Computed values

formula & symmetry & case & theory & result \\
\hline
Cd₂TeS & P4̄m2 & n-type carriers & HSE06 with spin–orbit coupling & 300 K Seebeck coefficient when doped to 1e+18 carriers per cubic centimeter -236 μV K⁻¹; 300 K Seebeck coefficient when doped to 1e+19 carriers per cubic centimeter -84 μV K⁻¹; 300 K Seebeck coefficient when doped to 1e+20 carriers per cubic centimeter -24 μV K⁻¹ \\
Ca2VN3 & C2/c & electrons & r²SCAN with spin–orbit coupling & 300 K Seebeck coefficient when doped to 1e+18 carriers per cubic centimeter -660 μV K⁻¹; 300 K Seebeck coefficient when doped to 1e+19 carriers per cubic centimeter -462 μV K⁻¹; 300 K Seebeck coefficient when doped to 1e+20 carriers per cubic centimeter -264 μV K⁻¹; 300 K Seebeck coefficient when doped to 1e+21 carriers per cubic centimeter -80 μV K⁻¹ \\
6H-SiC & P6₃mc & n-type carriers & HSE06 with spin–orbit coupling & 300 K Seebeck coefficient when doped to 1e+18 carriers per cubic centimeter -551 μV K⁻¹; 300 K Seebeck coefficient when doped to 1e+19 carriers per cubic centimeter -354 μV K⁻¹; 300 K Seebeck coefficient when doped to 1e+20 carriers per cubic centimeter -163 μV K⁻¹; 300 K Seebeck coefficient when doped to 1e+21 carriers per cubic centimeter -42 μV K⁻¹ \\
TiGeO4 & Cmmm & electrons & r²SCAN with spin–orbit coupling & 300 K Seebeck coefficient when doped to 1e+18 carriers per cubic centimeter -446 μV K⁻¹; 300 K Seebeck coefficient when doped to 1e+19 carriers per cubic centimeter -252 μV K⁻¹; 300 K Seebeck coefficient when doped to 1e+20 carriers per cubic centimeter -95 μV K⁻¹; 300 K Seebeck coefficient when doped to 1e+21 carriers per cubic centimeter -34 μV K⁻¹ \\